Simulation summary

[r2SCAN+D3(BJ)-ATM] Mg3Cd2O5 (0 1 0) surface in Immm, film thickness 8.9 Å: calculated band gap = 2.21 eV
[PET-OMat-S (machine-learned potential)] TiNbMn2Fe2 in Cmc21: volume = 12.7 Å³ per atom
[GGA-PBEsol] Mg2MnB6 in C2/m, V(Mg)^0, 27-atom simulation cell, with respect to the elemental phases: formation energy = 2.25 eV
[GGA-PBEsol] Li4H8O4I3Cl in Pm: density = 3.095 g/cm³, mean distance to the nearest neighbour = 1.505 Å, lattice constant a = 5.848 Å, lattice constant b = 8.002 Å, lattice constant c = 5.921 Å, β of the conventional cell = 92.26 °